First-principles data

Cu<sub>2</sub>Mg<sub>3</sub>Zn (space group #123); r2SCAN meta-GGA; ε′(633 nm) -33; optical dielectric constant (imaginary part, 633 nm) 15
Nb4Zn (space group C2/m); r2SCAN meta-GGA; ε′(633 nm) -8.5; optical dielectric constant (imaginary part, 633 nm) 26
Al<sub>2</sub>CuLaSi (space group #107); r2SCAN meta-GGA; ε′(633 nm) 2.1; optical dielectric constant (imaginary part, 633 nm) 20
Co<sub>2</sub>NiW (space group #139); r2SCAN meta-GGA; ε′(633 nm) 17; optical dielectric constant (imaginary part, 633 nm) 29
GeLa<sub>2</sub>Pt<sub>4</sub>Si<sub>3</sub> (space group #115); r2SCAN meta-GGA; ε′(633 nm) -3.1; optical dielectric constant (imaginary part, 633 nm) 13
HfZrFe4 (space group F-43m); r2SCAN meta-GGA; ε′(633 nm) 0.47; optical dielectric constant (imaginary part, 633 nm) 31
Ti2Te (space group I4/mmm); r2SCAN meta-GGA; ε′(633 nm) 4.3; optical dielectric constant (imaginary part, 633 nm) 25
IrRhScSn (space group #119); r2SCAN meta-GGA; ε′(633 nm) 7.3; optical dielectric constant (imaginary part, 633 nm) 18
AlBa<sub>2</sub>Ga<sub>3</sub>In<sub>4</sub> (space group #115); r2SCAN meta-GGA; ε′(633 nm) 1.2; optical dielectric constant (imaginary part, 633 nm) 27
MgNiP (space group #129); r2SCAN meta-GGA; ε′(633 nm) 5.0; optical dielectric constant (imaginary part, 633 nm) 3.7
CuGa<sub>3</sub>Rh<sub>4</sub> (space group #47); r2SCAN meta-GGA; ε′(633 nm) 0.43; optical dielectric constant (imaginary part, 633 nm) 21
Au2In2Sn (space group Cmcm); r2SCAN meta-GGA; ε′(633 nm) -16; optical dielectric constant (imaginary part, 633 nm) 29
C<sub>4</sub>Hf<sub>5</sub>Zr (space group #12); r2SCAN meta-GGA; ε′(633 nm) 1.4; optical dielectric constant (imaginary part, 633 nm) 15
YbNiSi2 (space group Cmcm); r2SCAN meta-GGA; ε′(633 nm) 1.0; optical dielectric constant (imaginary part, 633 nm) 10
Ir<sub>2</sub>SiZn (space group #63); r2SCAN meta-GGA; ε′(633 nm) 0.19; optical dielectric constant (imaginary part, 633 nm) 19
HfZrMnRh (space group F-43m); r2SCAN meta-GGA; ε′(633 nm) 2.9; optical dielectric constant (imaginary part, 633 nm) 24